DFT results

DFT (r2SCAN) predicts that the (100) surface of orthorhombic Ti4Al (space group Imma, no. 74) has a surface formation energy of 1.9 J/m².
r²SCAN+rVV10 gives triclinic Cs12S3I5 (space group P-1, no. 2) a formation enthalpy of -1.4 eV atom⁻¹.
DFT (r2SCAN) gives trigonal Sm2O2(CN2) (space group P-3m1, no. 164) a r2SCAN-BTE phonon thermal conductivity at 300 K, maximised over all directions of 10.77 W/m-K.
Boltzmann equation in the hybrid HSE06, with Hf's mass set to 91.2 predicts that orthorhombic KCuHfSe3 (space group Cmcm, no. 63) (temperature: 300, mass of: Hf, mass: 91.2) has a κ_C/(κ_P + κ_C) at T = 300 K (phonon BTE, HSE06, mass substitution on one element) of 12.39 %, a 4ph share of the total scattering rate of heat-carrying phonons at 300 K (HSE06 phonon BTE, mass substitution on one element) of 14.8 %, a phonon mean free path at 50% cumulative lattice thermal conductivity at 300 K (BTE, HSE06, one element's mass changed) of 10.7 nm, a HSE06 phonon BTE thermal conductivity in the a direction at 300 K with a modified mass for one atomic species of 2.53 W/m-K, a b-axis lattice thermal conductivity κ_lat at 300 K with mass substitution on one element (HSE06, phonon BTE) of 0.51 W/m-K and a c-axis κ_L at 300 K (HSE06, phonon BTE, one element's mass modified) of 2.21 W/m-K.
r²SCAN+rVV10 gives Dy2O3 (space group Ia-3) (remark: 4f moments left out) a net spin moment of 0.0 μB per atom.
DFT (PBEsol) gives the (130) surface of orthorhombic ZrRhCu (space group Cmcm, no. 63) an E_vac − E_F of 4.1 eV.
hybrid DFT (HSE06) predicts that tetragonal Cu9In11Se20 (space group I-4, no. 82) has a calculated E_gap with SO coupling of 0.34 eV.
DFT (r2SCAN) gives the (114) surface of orthorhombic TiFe2B4 (space group Immm, no. 71) a surface formation energy of 2.6 J/m².
DFT (r2SCAN) gives the (013) surface of orthorhombic La6CoHg2 (space group Amm2, no. 38) (without spin polarization) a surface formation energy of 0.8 J/m².
DFT (r2SCAN) gives CuZr2S4 (space group Fd-3m) a net transport spin polarization along the majority-spin direction of 0.00 %, a lowest Drude plasma frequency in any crystal direction of 3.24 eV, a maximum plasma frequency over all directions of 3.24 eV, a ρλ of 21.9 10⁻¹⁶ Ω m², a best-axis ρλ product of 21.9 10⁻¹⁶ Ω m² and a (ρλ)_max (worst axis) of 21.9 10⁻¹⁶ Ω m².
DFT (r2SCAN) predicts that monoclinic Ag2HgSnSe2S2 (space group C2, no. 5) has a calculated minimum vertical gap between the valence and conduction bands of 0.13 eV.
DFT (r2SCAN) gives cubic ScTaOs2 (space group Fm-3m, no. 225) a net spin moment of 0.0 μB per atom.
AMSET without the carriers' screening of phonons (r²SCAN's bands fitted to HSE06's, with spin-orbit coupling) gives tetragonal CuGa3P2Se2 (space group P-4m2, no. 115) a POP share of the total hole scattering rate at 600 K (pure crystal) of 93 %, an AMSET p-type PF_best/PF_worst at 600 K and the optimal doping for the best axis of 11.9, a maximum p-type power factor along the best axis at 600 K from AMSET of 32.6 μW/(cm K²), a hole conductivity σ_p from AMSET (10¹⁹ holes/cm³, 600 K) of 35 S/cm and a μ_h (p = 10¹⁹ cm⁻³, 600 K, AMSET) of 22 cm²/Vs.
r²SCAN, harmonic predicts that hexagonal Ti3GaC2 (space group P63/mmc, no. 194) (element: Ga) has a r2SCAN frequency of the lowest optical mode at Γ (negative values denote imaginary frequencies) of 77 cm-1, a highest q = 0 phonon frequency from the analytic part of the r2SCAN dynamical matrix of 671 cm-1, a lowest cell-doubling phonon frequency (r2SCAN, negative if imaginary) of 44 cm-1, a largest imaginary phonon frequency (r2SCAN, given as negative, 0 if none) of 0 cm-1, a highest frequency in the r²SCAN phonon dispersion of 705 cm-1 and an average phonon frequency (r2SCAN) of 371 cm-1.
PBEsol, from the optical spectrum gives tetragonal Sc5SiSe4 (space group I4/m, no. 87) (wavelength: 633, thickness: 10) a Drude plasma frequency of 4.34 eV.
DFT (r2SCAN) gives the (10-10) surface of AgAlO2 (space group P63/mmc) a surface formation energy of 1.0 J/m².
hybrid DFT (HSE06) predicts that orthorhombic YInN2 (space group Pnma, no. 62) has a formation enthalpy of -0.8 eV atom⁻¹.
DFT (r2SCAN) predicts that β-Ga2O3 (space group C2/m) has a bulk modulus of 182 GPa. Measurements on it find a bulk modulus of 202 GPa (β).
DFT (r2SCAN) predicts that the (131) surface of orthorhombic Zr3CdO (space group Cmcm, no. 63) has a surface formation energy of 1.7 J/m².
DFT (r2SCAN) gives Ba2SrUO6 (space group P21/c) a r2SCAN-BTE phonon thermal conductivity at 300 K, maximised over all directions of 1.86 W/m-K.
DFT (r2SCAN) gives rhombohedral ordered Mg0.8Cd0.2Se (space group R3m, no. 160) an ε_elec from r2SCAN of 4.61.
HSE06+D3 gives monoclinic V2O3(OH)2 (space group C2/m, no. 12) (temperature: 300) a four-phonon scattering rate normalized to the total rate for heat-carrying phonons at 300 K (BTE at the HSE06 level) of 22.5 % and a HSE06 BTE mean free path Λ_50 at 50% thermal conductivity accumulation at 300 K of 49.3 nm.
DFT (r2SCAN) gives orthorhombic CsRbSe5 (space group P212121, no. 19) an ε_elec from r2SCAN of 5.67.
a thermal average over PBEsol's bands (fitted to HSE06's) gives BeSiP2 (space group I-42d) an electron conductivity effective mass (HSE06) of 0.353 m₀.
hybrid DFT (HSE06) gives trigonal ordered Ga0.75Al0.25N (space group P3m1, no. 156) a calculated band-gap energy of 3.6 eV. Measurements on Ga0.75Al0.25N (alloy) find an optical gap of 4.2 eV (film, nanostructure, 10 K, approximate absorption edge, waveguide layer in GaN quantum dot heterostructure, photoluminescence excitation).
DFT (r2SCAN) predicts that the (131) surface of monoclinic La6N5 (space group C2/m, no. 12) has a surface formation energy of 0.6 J/m².
Boltzmann equation in PET-MAD, on a structure that the potential relaxed and DFT didn't gives orthorhombic Cu2ZnGeSe4 (space group Pmn21, no. 31) (temperature: 300) a directionally averaged lattice contribution to the thermal conductivity at 300 K (MLFF + BTE) of 5.00 W/m-K, a lattice contribution to the thermal conductivity at 300 K, maximum over all directions (Boltzmann transport, machine-learnt potential) of 5.18 W/m-K, a phonon thermal conductivity κ_ph in the direction where it is lowest, from the Boltzmann equation with an ML potential at 300 K of 4.76 W/m-K, a κ_ph anisotropy ratio (max/min, 300 K, MLFF + BTE) of 1.09, a mean phonon thermal conductivity κ_ph at 300 K for isotopically pure material (Boltzmann transport, machine-learned force field) of 5.05 W/m-K and an average phonon linewidth-to-frequency ratio at 300 K from the Boltzmann transport equation with a machine-learned interatomic potential of 2.70 %. Experiment gives Cu2ZnGeSe4 (phase not stated) a thermal conductivity of 3.21 W/(m K) (300 K).
r²SCAN+rVV10 predicts that the (105) surface of beta-BaZn2As2 (space group I4/mmm, no. 139) has a surface formation energy of 0.7 J/m².
derived from AMSET without the carriers' screening of phonons (r²SCAN's bands fitted to HSE06's, with spin-orbit coupling), and from the phonons' Boltzmann equation (r²SCAN) gives tetragonal HgBeS2 (space group I-42d, no. 122) a dimensionless figure of merit at 900 K, optimised over electron concentration, with the phonon thermal conductivity scaled from 300 K of 0.343.
r²SCAN+rVV10 gives chalcopyrite MgSnAs2 a formation enthalpy of -0.4 eV atom⁻¹.
the Boltzmann equation for a metal (on r²SCAN's electron-phonon coupling, with PBEsol's spin-orbit correction) gives cubic Ti3WC4 (space group Pm-3m, no. 221) an electron MFP at 300 K (r²SCAN, incl. SOC correction if any) of 4.9 nm, a r2SCAN electron-phonon resistivity at 300 K, SOC-corrected where applicable of 25.91 μΩ·cm, an electrical resistivity of a square nanowire 8 nm wide at 300 K (r2SCAN, with any SOC correction) of 33.9 μΩ·cm, an electron transport relaxation time τ_tr at 300 K (Drude model, r2SCAN, incl. any SOC correction) of 5.8 fs, a ratio of the largest to the smallest principal resistivity of 1.00 and a ρ_ph(300 K) along the most conductive axis of 25.91 μΩ·cm.
DFT (r2SCAN) gives L12 Cu3Ag (space group Pm-3m, no. 221) a bulk modulus of 143 GPa.